First-principles data

SiI2OCH(CH3)2(a) → CH3CH(CH3)O(a) + SiI2(a) on the Si-terminated (111) surface of TiSi2 with the C54 structure | rev-vdW-DF2 (remark: this method missed its lab check) | barrier height from the adsorbed reactant to the transition state 0.56 eV
S substituted for W at the (211) twin boundary of C11b-type WSi2, one solute atom per 0.85 nm² | RPBE (remark: not checked against measurements; the solute relaxes over 1 Å off that site) | lowest segregation energy, referenced to a substitutional site in bulk WSi2 (negative values favour segregation) -2.07 eV
bare Ru(0001), reaction Hf(NMe2)4 → C8H23HfN4* + H* (by C-H scission; Hf(NMe2)4 = tetrakis(dimethylamido)hafnium) at a full inhibitor layer of benzenethiol (bound by PhSH → C6H5* + S* + ½ H2; 1.9 per nm²), 1.57 nm² cell | r²SCAN+rVV10 (remark: the inhibitors move aside, over an unknown barrier) | net Bader charge of the reacting Ru atom at the TS 0.06 e | net Bader charge of the reacting C atom at the TS 0.50 e | net Bader charge of the reacting H atom at the TS -0.16 e
amorphous mixed oxide of indium, gallium and zinc in the atomic proportions 2:1:1, In atom (neighbours O at 2.09, 2.10, 2.16, 2.19 and 2.23 Å; nearest metal In at 3.12 Å; 4.32 Å from the defect) at an O vacancy (charge +1; the missing O was bonded to 3 In; nearest metals In at 1.8 Å, In at 2.1 Å, In at 2.3 Å, In at 3.1 Å and Ga at 3.3 Å) | HSE06 on r²SCAN geometries (remark: not checked against measurements; a learned potential made the glass; it may ionize in a larger cell; this method's Ga and In couplings were 30 to 70% too small in two measured radicals; the isotropic part lacks core polarization; this form is never the stable one in HSE06) | ¹¹⁵In isotropic hyperfine coupling constant 177 MHz | ¹¹⁵In hyperfine coupling tensor principal component (smallest in magnitude) 174 MHz | principal value of A(¹¹⁵In) with the second-largest magnitude 175 MHz | ¹¹⁵In A-tensor principal value (largest by absolute value) 182 MHz